- gaseous MoCl4(OMe), name: tetrachloro(methoxo)molybdenum: CCSD(T)//ωB97X-D3(BJ) (remark: not checked against measurements; a large triples correction) vertical ionization energy 8.81 eV
- gaseous Y(vinyl)3, name: trivinylyttrium: ωB97M-V//ωB97X-D3(BJ) (remark: not checked against measurements) vertical ionization energy 8.87 eV, adiabatic ionization energy (the cation is rearranged) 5.20 eV, adiabatic electron affinity 0.20 eV, anion vertical detachment energy 0.67 eV
- gaseous SbH(NEtMe)2, name: bis(ethylmethylamido)hydridoantimony: B2GP-PLYP-D3(BJ)//ωB97X-D3(BJ) (remark: not checked against measurements) vertical ionization energy 7.46 eV, adiabatic ionization energy 7.09 eV
- gaseous Zn(dmp)2, name: bis(3-dimethylaminopropyl)zinc: PBE0-D3(BJ)//ωB97X-D3(BJ) (remark: not checked against measurements) vertical ionization energy 7.18 eV, adiabatic ionization energy 6.39 eV